With optB88-vdW, we obtain for a neutral Pd self-interstitial (Pd$_{\mathrm{i}}$) in hexagonal PdTe (32-atom cell, Te-rich) (remark: doubtful: it includes the strain energy of another functional's geometry) a formation energy of 1.6 eV.
With OFR2, we obtain for the neutral Au vacancy (VAu) in Pd$_5$Au$_2$Ag in Pbam (32-atom cell, from the pure elements) (remark: doubtful: it includes the strain energy of another functional's geometry) a formation energy of 1.8 eV.
With DFT (r2SCAN), we obtain for a neutral Se interstitial in Mg2SeTe in R3m (52-atom cell, from the pure elements) a formation energy of 0.9 eV.
Calculations on a neutral As-on-Sb antisite defect (AsSb) (site 3 of 3) in Al$_7$As$_4$Sb$_3$ in Cm (28-atom cell, from the pure elements) with DFT (r2SCAN) yield a formation energy of -0.7 eV.